Computed values

1. Ta2MnPt9 (P4/mmm), with the lattice vectors of Zr2MnPt9: SevenNet-l3i5 (machine-learned potential) compression modulus 199 GPa
2. CuTi (Pm-3m), with the lattice vectors of CuHf: r²SCAN compression modulus 68 GPa
3. Ni3Fe2Co2 (Imm2): PET-OMat-S (machine-learned potential) compression modulus 173 GPa
4. CrRhTe (Cmcm), at a pressure of 4 GPa: HSE06+D3(BJ) compression modulus 115 GPa